Simulation summary

[transition-state theory on HSE06-D3(BJ)//r2SCAN+rVV10 with a CCSD(T) cluster correction] (101)-oriented alpha-cristobalite SiO2 with a silanol number of 4.9 OH/nm2 (all single silanols), reaction Ge-O-H* + ZnEt2 → Ge-O-ZnEt* + C2H6 (next cycle's ligand exchange; following O-H* + GeCl4 → O-GeCl3* + HCl and then O-GeCl3* + H2O → O-GeCl2(OH)* + HCl and then O-GeCl2(OH)* + H2O → O-GeCl(OH)2* + HCl and then O-GeCl(OH)2* + H2O → O-Ge(OH)3* + HCl; the grafted Ge is bonded to one O of the surface), 1.63 nm² cell (remark: r2SCAN+rVV10 missed its lab check on barriers): log10 of the reaction rate per free site (s⁻¹) from the gas phase at 1 Torr and 100 °C = 0.7, log10 of the reaction rate per free site (s⁻¹) from the gas phase at 1 Torr and 200 °C = 0.6, log10 of the reaction rate per free site (s⁻¹) from the gas phase at 1 Torr and 300 °C = 0.7, log10 of the reaction rate per free site (s⁻¹) from the gas phase at 1 Torr and 400 °C = 0.7, log_10 k(100 °C) for barrier crossing by the adsorbed reactant (k in s⁻¹) = 2.9, log_10 k(200 °C) for barrier crossing by the adsorbed reactant (k in s⁻¹) = 5.0
[transition-state theory on RPBE//r2SCAN+rVV10] clean GaAs(110), reaction AsH3(g) → AsH2* + H* (dissociative adsorption; AsH2 goes to the Ga atom and H to the P atom) at two bonded surface atoms (bare Ga and bare P), 1.35 nm² cell (remark: r2SCAN+rVV10 missed its lab check on barriers; the saddle may be that of another motion): log10 of the reaction rate per free site in s⁻¹ from the gas at 1 Torr and 400 °C = -5.0, log10 of the reaction rate per free site in s⁻¹ from the gas at 1 Torr and 550 °C = -3.7, log10 of the reaction rate per free site in s⁻¹ from the gas at 1 Torr and 700 °C = -2.8
[transition-state theory on r2SCAN+rVV10] β-Si3N4(0001) with 6.0 NH2 and 6.0 NH per nm², etch step (*N)2(*NH)Si(OCH3) + HCl(g) → (*N)2(*NH)SiCl + CH3OH(g) (HCl replacing OCH3), 1.50 nm² cell (remark: this method missed its lab check on barriers; a higher saddle may lie on the way; the saddle may be that of another motion): log10 of the reaction rate per free site in s⁻¹ from the gas phase at 1 Torr and 250 °C = -9.6, log10 of the reaction rate per free site in s⁻¹ from the gas phase at 1 Torr and 600 °C = -4.3
[transition-state theory on r2SCAN+rVV10] AlN(10-10) with NH2 and H coadsorbed on all surface Al and N sites, respectively (one per site), reaction N-AlMeCl* + NH2 → N-AlMe(NH2)* + Cl (ligand's substitution by a radical; following N-H* + AlMe2Cl → N-AlMeCl* + CH4; the grafted Al is bonded to one N and one NH2 of the surface), 0.93 nm² cell (remark: not checked against measurements; the products lie above the transition state): log10 of the reaction rate per free site (s⁻¹) from the gas phase at 1 Torr and 100 °C = -5.3, log10 of the reaction rate per free site (s⁻¹) from the gas phase at 1 Torr and 200 °C = -3.8, log10 of the reaction rate per free site (s⁻¹) from the gas phase at 1 Torr and 300 °C = -2.8, log10 of the reaction rate per free site (s⁻¹) from the gas phase at 1 Torr and 400 °C = -2.1, log_10 k(100 °C) for barrier crossing by the adsorbed reactant (k in s⁻¹) = 0.3, log_10 k(200 °C) for barrier crossing by the adsorbed reactant (k in s⁻¹) = 2.3
[transition-state theory on HSE06-D3(BJ)//r2SCAN+rVV10] silicon (100) surface in the 2×1 reconstruction with one hydrogen atom at each end of every dimer, etch step (*Si)2(*SiH)Si• + CH2F2(g) → (*Si)2(*SiH)SiF + CH2F(g) (the dangling bond taking F from CH2F2), 1.18 nm² cell (remark: this method missed its lab check on barriers; semilocal DFT tends to lower or remove radicals' barriers): log10 of the reaction rate per free site in s⁻¹ from the gas phase at 1 Torr and 25 °C = -15.1, log10 of the reaction rate per free site in s⁻¹ from the gas phase at 1 Torr and 250 °C = -7.4, log10 of the reaction rate per free site in s⁻¹ from the gas phase at 1 Torr and 600 °C = -3.0, log10 of the forward rate constant (s⁻¹) at 25 °C, starting from the adsorbed reactant = -7.3, log10 of the forward rate constant (s⁻¹) at 250 °C, starting from the adsorbed reactant = 1.2
[transition-state theory on RPBE//r2SCAN+rVV10] germanium (100) surface in the 2×1 reconstruction with one fluorine atom at each end of every dimer, etch step (*Ge)2(*GeF)GeF + H2O(g) → (*Ge)2(*GeF)Ge(OH) + HF(g) (H2O replacing F), 1.28 nm² cell (remark: r2SCAN+rVV10 missed its lab check on barriers): log10 of the reaction rate per free site in s⁻¹ from the gas phase at 1 Torr and 25 °C = -7.9, log10 of the reaction rate per free site in s⁻¹ from the gas phase at 1 Torr and 250 °C = -3.7, log10 of the reaction rate per free site in s⁻¹ from the gas phase at 1 Torr and 600 °C = -1.4, log10 of the forward rate constant (s⁻¹) at 25 °C, starting from the adsorbed reactant = 0.4
[transition-state theory on rev-vdW-DF2//r2SCAN+rVV10] free sheet of graphene, etch step O2(g) → 2 O (each on 2 C) (O2 breaking its O-O bond), 1.30 nm² cell (remark: not checked against measurements; a lower path may exist): log10 of the reaction rate per free site (s⁻¹) from the gas at 1 Torr and 25 °C = -48.4, log10 of the reaction rate per free site (s⁻¹) from the gas at 1 Torr and 250 °C = -26.9, log10 of the reaction rate per free site (s⁻¹) from the gas at 1 Torr and 600 °C = -15.3, base-10 logarithm of the forward rate constant in s⁻¹ at 25 °C, with the adsorbed state as the initial state = -41.4
[transition-state theory on RPBE//r2SCAN+rVV10] clean Ge(001)-2x1, reaction SiH2Cl2(g) → SiHCl2* + H* (dissociative adsorption; SiHCl2 goes to the B atom and H to the Ge atom) at the two atoms of one dimer (bare Ge and bare B), 2.56 nm² cell (remark: r2SCAN+rVV10 missed its lab check on barriers; a higher saddle may lie on the way; one fragment hasn't reached its own site; the saddle covers only a later part of the step): log10 of the reaction rate per free site in s⁻¹ from the gas at 1 Torr and 300 °C = -2.3, log10 of the reaction rate per free site in s⁻¹ from the gas at 1 Torr and 400 °C = -1.7, log10 of the reaction rate per free site in s⁻¹ from the gas at 1 Torr and 500 °C = -1.3
[transition-state theory on HSE06-D3(BJ)//r2SCAN+rVV10] Si0.5Ge0.5(100)-(2×1), with one F on each dimer atom, etch step F2(g) → F (on a further Ge and a further Ge) + F (on the site's neighbour Ge), with the surface's Ge-Ge parted (the first reaction of F2 near the Si-Ge back bond of (*Ge)(*GeF)(*Si)SiF), near the site: one Ge that starts bonded to Si at 2.39, Ge at 2.44, Ge at 2.44 and Ge at 2.45 Å, 1.22 nm² cell (remark: r2SCAN+rVV10 missed its lab check on barriers; another bond may react more easily; one random arrangement of the alloy): log10 of the reaction rate per free site in s⁻¹ from the gas phase at 1 Torr and 25 °C = 1.6, log10 of the reaction rate per free site in s⁻¹ from the gas phase at 1 Torr and 250 °C = 2.3, log10 of the reaction rate per free site in s⁻¹ from the gas phase at 1 Torr and 600 °C = 2.8
[transition-state theory on RPBE//r2SCAN+rVV10] adsorbate-free GaAs(111)A in its (2×2) phase, reaction H2O(g) → OH* + H* (dissociative adsorption; OH goes to the Ga atom and H to the As atom) at two bonded surface atoms (bare Ga and bare As), 1.66 nm² cell (remark: r2SCAN+rVV10 missed its lab check on barriers): log10 of the reaction rate per free site in s⁻¹ from the gas at 1 Torr and 400 °C = -5.9, log10 of the reaction rate per free site in s⁻¹ from the gas at 1 Torr and 550 °C = -4.3, log10 of the reaction rate per free site in s⁻¹ from the gas at 1 Torr and 700 °C = -3.2
[transition-state theory on RPBE//r2SCAN+rVV10] clean InAs(001)-β2(2×4), reaction Al(CH3)3(g) → Al(CH3)2* + CH3* (dissociative adsorption) at the two atoms of one dimer (bare As and bare As), the dimer is a top one, 2.96 nm² cell (remark: r2SCAN+rVV10 missed its lab check on barriers): log10 of the reaction rate per free site in s⁻¹ from the gas at 1 Torr and 400 °C = -8.8, log10 of the reaction rate per free site in s⁻¹ from the gas at 1 Torr and 550 °C = -7.1, log10 of the reaction rate per free site in s⁻¹ from the gas at 1 Torr and 700 °C = -5.9
[transition-state theory on rev-vdW-DF2//r2SCAN+rVV10] amorphous InGaZnO4 with a surface OH concentration of 6.9 per nm², reaction O-SiCl3* + H2O → O-SiCl2(OH)* + HCl (co-reactant's ligand exchange; following O-H* + SiCl4 → O-SiCl3* + HCl; the grafted Si is bonded to one O of the surface), 1.16 nm² cell (remark: r2SCAN+rVV10 missed its lab check on barriers; a lower path may exist; one patch of a glass that a learned potential made): log10 of the reaction rate per free site in s⁻¹ from the gas at 1 Torr and 100 °C = -6.3, log10 of the reaction rate per free site in s⁻¹ from the gas at 1 Torr and 200 °C = -4.8, log10 of the reaction rate per free site in s⁻¹ from the gas at 1 Torr and 300 °C = -3.8, log10 of the reaction rate per free site in s⁻¹ from the gas at 1 Torr and 400 °C = -3.1, base-10 logarithm of the rate constant (s⁻¹) at 100 °C, with the adsorbed state as the initial state = -4.3, base-10 logarithm of the rate constant (s⁻¹) at 200 °C, with the adsorbed state as the initial state = -0.8
[transition-state theory on rev-vdW-DF2//r2SCAN+rVV10] hydroxylated monoclinic HfO2(-111) with 2.3 terminal and 2.3 bridging OH/nm², reaction O-W(NtBu)2(NMe2)* + H2O → O-W(NtBu)2(OH)* + HNMe2 (co-reactant's ligand exchange; following O-H* + W(NtBu)2(NMe2)2 → O-W(NtBu)2(NMe2)* + HNMe2; the grafted W is bonded to two O of the surface), 1.31 nm² cell (remark: r2SCAN+rVV10 missed its lab check on barriers; a higher saddle may lie on the way; the barrier may be largely the molecule's release from another site): log10 of the reaction rate per free site in s⁻¹ from the gas at 1 Torr and 300 °C = -4.4, log10 of the reaction rate per free site in s⁻¹ from the gas at 1 Torr and 400 °C = -3.2, base-10 logarithm of the rate constant (s⁻¹) at 100 °C, with the adsorbed state as the initial state = -11.8, base-10 logarithm of the rate constant (s⁻¹) at 200 °C, with the adsorbed state as the initial state = -6.3, base-10 logarithm of the rate constant (s⁻¹) at 300 °C, with the adsorbed state as the initial state = -2.7, base-10 logarithm of the rate constant (s⁻¹) at 400 °C, with the adsorbed state as the initial state = -0.2
[transition-state theory on rev-vdW-DF2//r2SCAN+rVV10] TiN(111) terminated by a full NH layer at the next N lattice sites, reaction N-H* + AlMe3 → N-AlMe2* + CH4 (first ligand exchange), 0.93 nm² cell (remark: r2SCAN+rVV10 missed its lab check on barriers): log10 of the reaction rate per free site in s⁻¹ from the gas at 1 Torr and 100 °C = 0.5, log10 of the reaction rate per free site in s⁻¹ from the gas at 1 Torr and 200 °C = 0.0, log10 of the reaction rate per free site in s⁻¹ from the gas at 1 Torr and 300 °C = -0.3, log10 of the reaction rate per free site in s⁻¹ from the gas at 1 Torr and 400 °C = -0.5, base-10 logarithm of the rate constant (s⁻¹) at 100 °C, with the adsorbed state as the initial state = 4.8, base-10 logarithm of the rate constant (s⁻¹) at 200 °C, with the adsorbed state as the initial state = 6.4
[transition-state theory on RPBE//r2SCAN+rVV10] sphalerite-type ZnS(110) carrying one H2S per surface Zn atom, one in three dissociated to SH and H, reaction S-H* + Si2Cl6 → S-Si(SiCl3)Cl2* + HCl (first ligand exchange; SiCl3 = trichlorosilyl), 1.22 nm² cell (remark: r2SCAN+rVV10 missed its lab check on barriers; the reference surface relaxed to a lower form): log10 of the reaction rate per free site in s⁻¹ from the gas at 1 Torr and 100 °C = -21.0, log10 of the reaction rate per free site in s⁻¹ from the gas at 1 Torr and 200 °C = -16.7, log10 of the reaction rate per free site in s⁻¹ from the gas at 1 Torr and 300 °C = -13.9, log10 of the reaction rate per free site in s⁻¹ from the gas at 1 Torr and 400 °C = -11.9
[transition-state theory on HSE06-D3(BJ)//r2SCAN+rVV10] 4H-SiC(0001) with one H adatom on each top-layer Si, reaction Si-H* + InMe3 → Si-InMe2* + CH4 (ligand exchange on a hydrogen-ended surface), 0.98 nm² cell (remark: not checked against measurements; on the hexagonally stacked one of this polytype's two terraces): log10 of the reaction rate per free site (s⁻¹) from the gas phase at 1 Torr and 100 °C = -16.1, log10 of the reaction rate per free site (s⁻¹) from the gas phase at 1 Torr and 200 °C = -12.7, log10 of the reaction rate per free site (s⁻¹) from the gas phase at 1 Torr and 300 °C = -10.5, log10 of the reaction rate per free site (s⁻¹) from the gas phase at 1 Torr and 400 °C = -8.9, log_10 k(100 °C) for barrier crossing by the adsorbed reactant (k in s⁻¹) = -10.6, log_10 k(200 °C) for barrier crossing by the adsorbed reactant (k in s⁻¹) = -5.7
[transition-state theory on r2SCAN+rVV10] bare In0.5Ga0.5As(110), etch step *Ga + *AsH2 + HBr(g) → *Ga-Br + AsH3(g) (HBr turning AsH2 into AsH3, with its Br going to Ga; once the site has reacted with 2 HBr), 1.46 nm² cell (remark: not checked against measurements; a lower path may exist; the alloy is an ordered stand-in): log10 of the reaction rate per free site in s⁻¹ from the gas phase at 1 Torr and 25 °C = 4.0, log10 of the reaction rate per free site in s⁻¹ from the gas phase at 1 Torr and 250 °C = 3.4, log10 of the reaction rate per free site in s⁻¹ from the gas phase at 1 Torr and 600 °C = 3.2, lg(k/s⁻¹) for surmounting the energy barrier from the path's initial geometry at 25 °C = 1.1, lg(k/s⁻¹) for surmounting the energy barrier from the path's initial geometry at 250 °C = 6.3, lg(k/s⁻¹) for surmounting the energy barrier from the path's initial geometry at 600 °C = 9.1
[transition-state theory on rev-vdW-DF2//r2SCAN+rVV10] bare θ-TaN(0001), ending in Ta, etch step CHF3(g) → CF (on 3 Ta) + F (on 1 Ta) + F (on 3 Ta) + H (on 1 Ta), where that H hasn't left its own atom, but only leans on the surface (CHF3 breaking its C-F bond), 0.89 nm² cell (remark: not checked against measurements; a structure isn't fully relaxed; its electronic state is in doubt; the surface is metastable, as it has a lower form): log10 of the reaction rate per free site (s⁻¹) from the gas at 1 Torr and 25 °C = -7.3, log10 of the reaction rate per free site (s⁻¹) from the gas at 1 Torr and 250 °C = -3.0, log10 of the reaction rate per free site (s⁻¹) from the gas at 1 Torr and 600 °C = -0.4, base-10 logarithm of the forward rate constant in s⁻¹ at 25 °C, with the adsorbed state as the initial state = 1.7
[transition-state theory on HSE06-D3(BJ)//r2SCAN+rVV10] β-phase ZrF4(-111), ligand transfer F* + SnCl4 → Cl* + SnFCl3, which hands Cl to a top Zr atom (originally bonded to 6 F), 1.80 nm² cell (remark: r2SCAN+rVV10 missed its lab check on barriers; a lower path may exist; the products lie above the transition state; the saddle may be that of another motion): log10 of the reaction rate per free site (s⁻¹) from the gas at 1 Torr and 150 °C = -2.0, log10 of the reaction rate per free site (s⁻¹) from the gas at 1 Torr and 250 °C = -1.6, log10 of the reaction rate per free site (s⁻¹) from the gas at 1 Torr and 350 °C = -1.3, base-10 logarithm of the forward rate constant in s⁻¹ at 150 °C, with the adsorbed state as the initial state = 2.4, base-10 logarithm of the forward rate constant in s⁻¹ at 250 °C, with the adsorbed state as the initial state = 4.1, base-10 logarithm of the forward rate constant in s⁻¹ at 350 °C, with the adsorbed state as the initial state = 5.3
[transition-state theory on r2SCAN+rVV10] bare (001) surface of monoclinic WO3, etch step SF6(g) → F (on 1 W) + SF5 (on 1 O) (SF6 breaking its S-F bond), 1.08 nm² cell (remark: not checked against measurements; a lower path may exist): log10 of the reaction rate per free site (s⁻¹) from the gas at 1 Torr and 25 °C = -33.7, log10 of the reaction rate per free site (s⁻¹) from the gas at 1 Torr and 250 °C = -18.3, log10 of the reaction rate per free site (s⁻¹) from the gas at 1 Torr and 600 °C = -9.9, base-10 logarithm of the forward rate constant in s⁻¹ at 25 °C, with the adsorbed state as the initial state = -30.5, base-10 logarithm of the forward rate constant in s⁻¹ at 250 °C, with the adsorbed state as the initial state = -12.1, base-10 logarithm of the forward rate constant in s⁻¹ at 600 °C, with the adsorbed state as the initial state = -2.3
[transition-state theory on ωB97M-V//r2SCAN+rVV10] clean (110) surface of InSb, reaction Ga(CH3)3(g) → Ga(CH3)2* + CH3* (dissociative adsorption; Ga(CH3)2 goes to the Sb atom and CH3 to the In atom) at two bonded surface atoms (bare In and bare Sb), 1.80 nm² cell (remark: r2SCAN+rVV10 missed its lab check on barriers): log10 of the reaction rate per free site in s⁻¹ from the gas at 1 Torr and 300 °C = 2.9, log10 of the reaction rate per free site in s⁻¹ from the gas at 1 Torr and 400 °C = 2.4, log10 of the reaction rate per free site in s⁻¹ from the gas at 1 Torr and 500 °C = 2.1, base-10 logarithm of the rate constant (s⁻¹) at 300 °C, with the adsorbed state as the initial state = 9.7, base-10 logarithm of the rate constant (s⁻¹) at 400 °C, with the adsorbed state as the initial state = 10.1, base-10 logarithm of the rate constant (s⁻¹) at 500 °C, with the adsorbed state as the initial state = 10.3
[transition-state theory on HSE06-D3(BJ)//r2SCAN+rVV10] ScF3(100) surface at its five-coordinated site, ligand transfer F* + SiHCl(CH3)2 → Cl* + SiHF(CH3)2, which hands Cl to a top Sc atom (originally bonded to 5 F), 1.62 nm² cell (remark: r2SCAN+rVV10 missed its lab check on barriers; a lower path may exist): log10 of the reaction rate per free site (s⁻¹) from the gas at 1 Torr and 150 °C = 2.1, log10 of the reaction rate per free site (s⁻¹) from the gas at 1 Torr and 250 °C = 1.6, log10 of the reaction rate per free site (s⁻¹) from the gas at 1 Torr and 350 °C = 1.3, base-10 logarithm of the forward rate constant in s⁻¹ at 150 °C, with the adsorbed state as the initial state = 3.4, base-10 logarithm of the forward rate constant in s⁻¹ at 250 °C, with the adsorbed state as the initial state = 5.0, base-10 logarithm of the forward rate constant in s⁻¹ at 350 °C, with the adsorbed state as the initial state = 6.1
[transition-state theory on HSE06-D3(BJ)//r2SCAN+rVV10] am-Al2O3 with 7.2 F per nm² of surface, ligand transfer F* + SiCl(CH3)3 → Cl* + SiF(CH3)3, which hands Cl to a top Al atom (originally bonded to 2 O and 2 F), 1.11 nm² cell (remark: r2SCAN+rVV10 missed its lab check on barriers; one patch of a glass that a learned potential made; the barrier may be largely the molecule's release from another site; the surface is metastable, as it has a lower form): log10 of the reaction rate per free site (s⁻¹) from the gas at 1 Torr and 150 °C = -2.2, log10 of the reaction rate per free site (s⁻¹) from the gas at 1 Torr and 250 °C = -1.8, log10 of the reaction rate per free site (s⁻¹) from the gas at 1 Torr and 350 °C = -1.5, base-10 logarithm of the forward rate constant in s⁻¹ at 150 °C, with the adsorbed state as the initial state = -0.6, base-10 logarithm of the forward rate constant in s⁻¹ at 250 °C, with the adsorbed state as the initial state = 1.7, base-10 logarithm of the forward rate constant in s⁻¹ at 350 °C, with the adsorbed state as the initial state = 3.3